Simulation summary

compound & symmetry & theory & remark & alloy formation enthalpy from the F-43m parent compounds GaN and AlN [meV/atom] \\
\hline
Al3GaN4 & #215 & LDA (VWN) & doubtful: it includes the strain energy of another functional's geometry & 0.164 \\